Simulation summary

GaF3(01-12) at its fivefold site, reaction Ga* + 3 F* + 2 CH3CN(g) → Ga vacancy + GaF3(CH3CN)2(g) at a top Ga atom (originally bonded to 5 F), 2.01 nm² cell; HSE06-D3(BJ)//r2SCAN+rVV10 (remark: not checked against measurements); overall reaction energy per removed atom 2.65 eV
gallium zinc oxide (amorphous, 5 Ga per 1 Zn), O atom (bonded to 3 Ga; 2.90 Å from the defect) at interstitial H (charge -1; as H on metal; nearest metals Ga at 1.5 Å, Zn at 2.0 Å, Ga at 3.0 Å, Ga at 3.3 Å and Ga at 3.3 Å); r2SCAN (remark: not checked against measurements; a learned potential made the glass; usually not the lowest form at this charge; includes a lasting rearrangement of the glass; without the cell's charged background, about 0.2 eV higher per unit of positive charge; with the core hole its sign may differ); O 1s BE shift (initial state only) vs. mean O BE of the defect-free film 0.45 eV; initial-state contribution to the O 1s binding energy shift, referenced to the same atom with no defect present -0.01 eV